1. O vacancy near the interface of monoclinic HfO2(001) on amorphous SiO2, 1.5 Å into the monoclinic HfO2 from interface 1: TASK (remark: one site in one model; a metastable level in HSE06; the defect moves or rebonds away from this site; the same calculation in HSE06 missed its lab check) defect level (+2/+1) measured from the valence band edge of monoclinic HfO2 3.93 eV, defect level (-1/-2) measured from the valence band edge of monoclinic HfO2 4.94 eV